When vacancy-mediated silver diffusion in titanium aluminum nitride (TiAlN2) (space group I41/amd, #141) (ordered compound, not a random alloy, X_N–V_N pair (X = migrating atom)) is calculated with optB86b-vdW on r2SCAN geometries (remark: the same calculation in r2SCAN missed its lab check), the activation energy for diffusion with a frozen-in vacancy concentration is 2.44 eV.

When interstitial hydrogen in amorphous indium gallium zinc oxide (In:Ga:Zn = 1:2:1) (sample #8 (171 atoms), Fermi level at the CBM, relative to ½H2) is calculated with DD-PBE0 (remark: a learned potential made the glass; not checked against measurements), the min. E_f over sites (charge state +1) is -0.66 eV and the most-stable-site formation energy (charge -1, only hydridic H counted at -1) is -0.61 eV.